[HSE06] BaSr2GaO4F (I4/mcm): calculated lowest direct bandgap = 5.86 eV, calculated band gap with SOC = 5.75 eV
[HSE06] Rb3UI2Br6 (C2/m): calculated lowest direct bandgap = 1.52 eV
[HSE06] NaZnP (P4/nmm): calculated lowest direct bandgap = 1.77 eV, calculated band gap with SOC = 1.76 eV
[HSE06] GeVF4 (Pmn21): calculated lowest direct bandgap = 3.21 eV
[GW (G0W0 from r²SCAN)] Zn3Sn2O7 (Cmc21): calculated lowest direct bandgap = 3.35 eV, quasiparticle renormalization factor Z at the VBM = 0.77, Z(CBM) = 0.83, calculated band gap with SOC = 3.35 eV, calculated smallest direct gap including spin–orbit coupling (SOC) = 3.35 eV
[HSE06] RbAgYCl5 (C2/c): calculated lowest direct bandgap = 4.88 eV, calculated band gap with SOC = 4.85 eV
[HSE06] K2AcPuSe4 (P2/m): calculated lowest direct bandgap = 2.35 eV
[r2SCAN] CoAuS2 (P2/c): calculated lowest direct bandgap = 0.17 eV, calculated band gap with SOC = 0.12 eV